Computed values

Formula  Space group  System  Functional  Remark  Result
In4Ga3AlSb8  Pm  Zn substituting for Ga (site 1 of 3), 1 in 6  HSE  -  calculated max. energy gap near EF 0.468 eV; calculated energy gap between occupied and unoccupied states 0.000 eV
ScVP2O8  C2/m, #12  -  HSE  doubtful  calculated max. energy gap near EF 3.392 eV